Simulation summary

Calculations on polar orthorhombic (Pca21) HfO2 with Lu on 12.5% of the cation sites and Ta on 12.5% of the cation sites (stress-free, one quasi-random Hf24Lu4Ta4O64 cell, single domain, axis 1 the long one and 3 along the polarization as counted from fluorite) with r2SCAN+rVV10 yield a clamped-ion piezoelectric constant e33 of 0.62 C/m², an internal-strain part of the piezoelectric constant e33 of -2.05 C/m² and a clamped-ion elastic constant C33 of 449 GPa.
With r2SCAN+rVV10, we obtain for wurtzite ZnO with Ca on 4.17% of the cation sites (stress-free, one quasi-random Zn46Ca2O48 cell, single domain) a clamped-ion piezoelectric constant e33 of -0.67 C/m², an internal-strain part of the piezoelectric constant e33 of 2.06 C/m² and a clamped-ion elastic constant C33 of 301 GPa.
With r2SCAN+rVV10, we obtain for polar orthorhombic (space group No. 29) HfO2 co-substituted with Gd (12.5% of cation sites) and Ti (6.25% of cation sites) plus compensating O-site vacancies (3.12% of O sites) (zero external stress, one Hf26Gd4Ti2O62 SQS supercell, one domain, index 1 for the long axis and 3 for the polar axis, pointing along P relative to fluorite) (remark: the polar phase is strongly distorted) a clamped-ion piezoelectric constant e33 of 0.44 C/m², an internal-strain part of the piezoelectric constant e33 of -1.13 C/m² and a clamped-ion elastic constant C33 of 445 GPa.
Calculations on ZrO2:(La,Nb) in the polar Pca2₁ phase, on 6.25% and 6.25% of cation sites respectively (zero external stress, one Zr28La2Nb2O64 SQS supercell, one domain, index 1 for the long axis and 3 for the polar axis, pointing along P relative to fluorite) with r2SCAN+rVV10 yield a clamped-ion piezoelectric constant e33 of 0.66 C/m², an internal-strain part of the piezoelectric constant e33 of -2.67 C/m² and a clamped-ion elastic constant C33 of 415 GPa.
Calculations on Hf0.5Zr0.5O2, polar orthorhombic Pca21 structure, O sublattice 3.12% vacant with no charge compensation (biaxially strained (0%) (001) film, one Hf16Zr16O62 special quasi-random supercell, monodomain state, direction 1 the long axis and direction 3 the polar axis, with P measured from fluorite) with r2SCAN+rVV10 yield a clamped-ion piezoelectric constant e33 of 0.65 C/m², an internal-strain part of the piezoelectric constant e33 of -2.49 C/m² and a clamped-ion elastic constant C33 of 420 GPa.
With r2SCAN+rVV10, we obtain for wurtzite-structure AlN with 16.7% of its cation sites occupied by In ((0001) film, -1% epitaxial strain, one Al40In8N48 SQS supercell, single-domain state) a clamped-ion piezoelectric constant e33 of -0.57 C/m², an internal-strain part of the piezoelectric constant e33 of 1.77 C/m² and a clamped-ion elastic constant C33 of 469 GPa.
Calculations on the polar Pca2₁ phase of ZrO2 with 6.25 cat.% Y and compensating vacancies on 1.56% of O sites (biaxially strained (+1%) (111) film, one Zr30Y2O63 special quasi-random supercell, monodomain state, direction 1 the long axis and direction 3 the polar axis, with P measured from fluorite) with r2SCAN+rVV10 yield a clamped-ion piezoelectric constant e33 of 0.60 C/m², an internal-strain part of the piezoelectric constant e33 of -1.93 C/m² and a clamped-ion elastic constant C33 of 408 GPa.
With r2SCAN+rVV10, we obtain for wurtzite AlN with 16.7% Zn and 16.7% Si on the cation sublattice ((0001) film, +3% epitaxial strain, one Al32Zn8Si8N48 SQS supercell, single-domain state) a clamped-ion piezoelectric constant e33 of -0.41 C/m², an internal-strain part of the piezoelectric constant e33 of 2.17 C/m² and a clamped-ion elastic constant C33 of 437 GPa.
With r2SCAN+rVV10, we obtain for polar orthorhombic ZrO2 with Ce substituting for 6.25% of the cations (biaxially strained (-3%) (001) film, one Zr30Ce2O64 special quasi-random supercell, monodomain state, direction 1 the long axis and direction 3 the polar axis, with P measured from fluorite) (remark: functionals disagree widely) a clamped-ion piezoelectric constant e33 of 0.71 C/m² and an internal-strain part of the piezoelectric constant e33 of -1.45 C/m².
With r2SCAN+rVV10, we obtain for polar orthorhombic (Pca21) ZrO2 with La on 6.25% of the cation sites and Nb on 6.25% of the cation sites ((001) film at -2% biaxial strain, one quasi-random Zr28La2Nb2O64 cell, single domain, axis 1 the long one and 3 along the polarization as counted from fluorite) a clamped-ion piezoelectric constant e33 of 0.69 C/m², an internal-strain part of the piezoelectric constant e33 of -2.02 C/m² and a clamped-ion elastic constant C33 of 432 GPa.
Calculations on wurtzite AlN with Ca on 8.33% of the cation sites and Zr on 8.33% of the cation sites ((0001) film at 0% biaxial strain, one quasi-random Al40Ca4Zr4N48 cell, single domain) with r2SCAN+rVV10 yield a clamped-ion piezoelectric constant e33 of -0.48 C/m², an internal-strain part of the piezoelectric constant e33 of 2.22 C/m² and a clamped-ion elastic constant C33 of 416 GPa.
Calculations on wurtzite Al0.67Sc0.33N with Gd on 16.7% of the cation sites (stress-free, one quasi-random Al24Sc16Gd8N48 cell, single domain) with r2SCAN+rVV10 yield a clamped-ion piezoelectric constant e33 of -0.52 C/m², an internal-strain part of the piezoelectric constant e33 of 3.20 C/m² and a clamped-ion elastic constant C33 of 327 GPa.
With r2SCAN+rVV10, we obtain for wurtzite GaN with In on 8.33% of the cation sites ((0001) film at -1% biaxial strain, one quasi-random Ga44In4N48 cell, single domain) a clamped-ion piezoelectric constant e33 of -0.90 C/m², an internal-strain part of the piezoelectric constant e33 of 1.63 C/m² and a clamped-ion elastic constant C33 of 467 GPa.
With r2SCAN+rVV10, we obtain for wurtzite-phase ZnO (monodomain (0001) layer at a biaxial strain of +1%) a clamped-ion piezoelectric constant e33 of -0.66 C/m², an internal-strain part of the piezoelectric constant e33 of 2.12 C/m² and a clamped-ion elastic constant C33 of 297 GPa.
Calculations on wurtzite AlN with Si on 6.25% of the cation sites and compensating vacancies on 2.08% of the cation sites (stress-free, one quasi-random Al44Si3N48 cell, single domain) with r2SCAN+rVV10 yield a clamped-ion piezoelectric constant e33 of -0.43 C/m², an internal-strain part of the piezoelectric constant e33 of 1.94 C/m² and a clamped-ion elastic constant C33 of 481 GPa.
With r2SCAN+rVV10, we obtain for HfO2:(Al,Ta) in the polar Pca2₁ phase, on 3.12% and 3.12% of cation sites respectively (zero external stress, one Hf30AlTaO64 SQS supercell, one domain, index 1 for the long axis and 3 for the polar axis, pointing along P relative to fluorite) a clamped-ion piezoelectric constant e33 of 0.61 C/m², an internal-strain part of the piezoelectric constant e33 of -2.09 C/m² and a clamped-ion elastic constant C33 of 460 GPa.
With r2SCAN+rVV10, we obtain for ZrO2:(Ba,Ta) in the polar Pca2₁ phase, on 3.12% and 6.25% of cation sites respectively (zero external stress, one Zr29Ta2BaO64 SQS supercell, one domain, index 1 for the long axis and 3 for the polar axis, pointing along P relative to fluorite) a clamped-ion piezoelectric constant e33 of 0.65 C/m², an internal-strain part of the piezoelectric constant e33 of -2.42 C/m² and a clamped-ion elastic constant C33 of 416 GPa.
Calculations on wurtzite-structure AlN with 8.33% of its cation sites occupied by Lu ((0001) film, +1% epitaxial strain, one Al44Lu4N48 SQS supercell, single-domain state) with r2SCAN+rVV10 yield a clamped-ion piezoelectric constant e33 of -0.40 C/m², an internal-strain part of the piezoelectric constant e33 of 2.32 C/m² and a clamped-ion elastic constant C33 of 425 GPa.
Calculations on wurtzite-structure AlN with 33.3% of its cation sites occupied by Sc ((0001) film, +1% epitaxial strain, one Al32Sc16N48 SQS supercell, single-domain state) with r2SCAN+rVV10 yield a clamped-ion piezoelectric constant e33 of -0.43 C/m², an internal-strain part of the piezoelectric constant e33 of 3.33 C/m² and a clamped-ion elastic constant C33 of 350 GPa.
Calculations on wurtzite AlN with Mg on 12.5% of the cation sites and Hf on 12.5% of the cation sites, with the dopants confined to every second basal plane (stress-free, Al36Mg6Hf6N48 cell, single domain) with r2SCAN+rVV10 yield a clamped-ion piezoelectric constant e33 of -0.48 C/m², an internal-strain part of the piezoelectric constant e33 of 2.24 C/m² and a clamped-ion elastic constant C33 of 418 GPa.
Calculations on wurtzite Al0.75Sc0.25N co-doped with 2.08% C and 2.08% O on the anion sublattice (zero stress, single Al36Sc12CN46O SQS, monodomain state) with r2SCAN+rVV10 yield a clamped-ion piezoelectric constant e33 of -0.48 C/m², an internal-strain part of the piezoelectric constant e33 of 2.87 C/m² and a clamped-ion elastic constant C33 of 383 GPa.
Calculations on wurtzite AlN with 16.7% Mg and 16.7% Sn on the cation sublattice (zero stress, single Al32Mg8Sn8N48 SQS, monodomain state) with r2SCAN+rVV10 yield a clamped-ion piezoelectric constant e33 of -0.43 C/m², an internal-strain part of the piezoelectric constant e33 of 1.99 C/m² and a clamped-ion elastic constant C33 of 419 GPa.
Calculations on the polar Pca2₁ phase of HfO2 with 6.25 cat.% Y and compensating vacancies on 1.56% of O sites (biaxially strained (-3%) (111) film, one Hf30Y2O63 special quasi-random supercell, monodomain state, direction 1 the long axis and direction 3 the polar axis, with P measured from fluorite) with r2SCAN+rVV10 yield a clamped-ion piezoelectric constant e33 of 0.59 C/m², an internal-strain part of the piezoelectric constant e33 of -2.58 C/m² and a clamped-ion elastic constant C33 of 483 GPa.
Calculations on wz-ZnO with Si and compensating vacancies on 2.08% and 2.08% of the cation lattice sites, respectively (zero stress, single Zn46SiO48 SQS, monodomain state) with r2SCAN+rVV10 yield a clamped-ion piezoelectric constant e33 of -0.66 C/m², an internal-strain part of the piezoelectric constant e33 of 1.96 C/m² and a clamped-ion elastic constant C33 of 313 GPa.